When a slab cut parallel to the (001) plane of CeTeCl (thickness of about 8 Å, with substitution of the outermost Te by S) is calculated with GGA-PBEsol, the nearest-neighbor distance averaged over all atoms is 3.019 Å, the separation of the outermost nuclei along the surface normal is 5.283 Å and the nearest-neighbor distance between a substituted site and the rest of the film is 3.195 Å. When hexagonal MnFe2Ni(11-20) (space group No. 187) (4.9 Å thick film) is calculated with GGA-PBEsol, the nearest-neighbor distance averaged over all atoms is 2.372 Å, the distance between the top and bottom atomic planes of the slab is 4.394 Å and the minimum distance between any two atoms is 2.354 Å. We ran r²SCAN on trigonal Ni2AuInSb(11-20) (space group No. 156) (4.2 Å thick film) and found that its nearest-neighbor distance averaged over all atoms is 2.548 Å, its distance between the top and bottom atomic planes of the slab is 2.635 Å and its minimum distance between any two atoms is 2.492 Å. We ran GGA-PBEsol on a slab cut parallel to the (10-10) plane of La3Pd6Zn2Al (about 10 Å thick, orientation given in the ordered crystal's axes, with yttrium in place of the outermost lanthanum) (remark: doubtful: the cells may differ in a second way, such as a distortion that only some of them made, so their differences needn't come from the stated change) and found that its nearest-neighbor distance averaged over all atoms is 2.613 Å, its separation of the outermost nuclei along the surface normal is 8.543 Å and its nearest-neighbor distance between a substituted site and the rest of the film is 2.915 Å. When ramsdellite titanium dioxide(100) (14.1 Å thick film) is calculated with r²SCAN, the nearest-neighbor distance averaged over all atoms is 1.858 Å, the distance between the top and bottom atomic planes of the slab is 13.65 Å and the minimum distance between any two atoms is 1.828 Å. When tetragonal V5Al3(100) (space group No. 139) (9.1 Å thick film) is calculated with r²SCAN, the nearest-neighbor distance averaged over all atoms is 2.559 Å, the distance between the top and bottom atomic planes of the slab is 7.638 Å and the minimum distance between any two atoms is 2.474 Å. We ran GGA-PBEsol on a slab cut parallel to the (110) plane of CrTi2Te4 (about 7 Å thick, orientation given in the ordered crystal's axes, with sulfur in place of the outermost tellurium) and found that its nearest-neighbor distance averaged over all atoms is 2.478 Å, its separation of the outermost nuclei along the surface normal is 5.737 Å and its nearest-neighbor distance between a substituted site and the rest of the film is 2.348 Å. We ran r²SCAN on hexagonal ThNiAl(10-10) (space group No. 189) (6.0 Å thick film) and found that its nearest-neighbor distance averaged over all atoms is 2.633 Å, its distance between the top and bottom atomic planes of the slab is 4.837 Å and its minimum distance between any two atoms is 2.497 Å. We ran r²SCAN on the (101) surface of Ir3Si (space group I4/mcm) (10.9 Å film) and found that its nearest-neighbor distance averaged over all atoms is 2.430 Å, its distance between the top and bottom atomic planes of the slab is 9.047 Å and its minimum distance between any two atoms is 2.380 Å. We ran r2SCAN+rVV10 on a sheet of TlNbOBr4 (space group C2) (2 layers) and found that its nearest-neighbor distance averaged over all atoms is 2.438 Å, its separation of the outermost nuclei along the surface normal is 9.879 Å and its mean interlayer distance is 6.244 Å. We ran r2SCAN+D3(BJ) on an isolated sheet of monoclinic HfSTe (space group No. 10) (1L nanosheet) and found that its nearest-neighbor distance averaged over all atoms is 2.654 Å, its separation of the outermost nuclei along the surface normal is 3.755 Å, its unit-cell edge length a is 3.776 Å and its b is 6.548 Å. When an isolated sheet of monoclinic Nb2Mo2S3Se5 (space group No. 8) (1L nanosheet) is calculated with r2SCAN+D3(BJ), the nearest-neighbor distance averaged over all atoms is 2.484 Å, the separation of the outermost nuclei along the surface normal is 3.465 Å, the unit-cell edge length a is 3.336 Å and the b is 11.55 Å.